When the (11-20) surface of yttrium copper arsenide (Y2CuAs2) (P63/mmc) (4.1 Å film) is calculated with r²SCAN, the γ_surf is 1.2 J/m2.
When the (11-20) surface of MgCd2HgTe4 (R3m) (9.2 Å film) is calculated with r²SCAN, the γ_surf is 0.3 J/m2.
When the (110) surface of zincblende zinc telluride (12.8 Å film) is calculated with PET-OMat-S (machine-learned potential), the γ_surf is 0.2 J/m2. Experiment gives it a surface energy of 0.56 J/m² ((110) face, fracture energy, fracture experiments).
We ran MACE-MPA-0 (machine-learned potential) on the (100) surface of Hf5CN4 (C2/m) (4.6 Å film) and found that its γ_surf is 2.6 J/m2.
We ran r2SCAN+rVV10 on the (11-20) surface of RhAuSn2 (P-3m1) (10.4 Å film) (remark: doubtful: it includes the strain energy of another functional's geometry) and found that its γ_surf is 1.3 J/m2.
When the (100) surface of intermetallic CaAu2Zn5 (Immm) (9.5 Å film) is calculated with PBEsol, the γ_surf is 1.0 J/m2.
When the (010) surface of Mo2Si3C5 (Imm2) (15.3 Å film) is calculated with MS1 (remark: doubtful: it includes the strain energy of another functional's geometry), the γ_surf is 1.6 J/m2.
When the (311) surface of L12 Pt3In (3.6 Å film) is calculated with PBEsol, the γ_surf is 1.7 J/m2.
When the (11-20) surface of TlTaF6 (R-3m) (7.8 Å film) is calculated with SevenNet-0 (machine-learned potential), the γ_surf is 0.1 J/m2.
When the (110) surface of InGa2Al2N5 (I4mm) (4.3 Å film) is calculated with HSE06, the γ_surf is 0.9 J/m2.
We ran HSE06 on the (001) surface of Ru3Rh2CoAl6 (Immm) (6.3 Å film) (remark: doubtful: it includes the strain energy of another functional's geometry) and found that its γ_surf is 2.4 J/m2.
We ran PBEsol on the (101) surface of intermetallic Nb4VGa3 (I4/mcm) (8.9 Å film) and found that its γ_surf is 2.4 J/m2.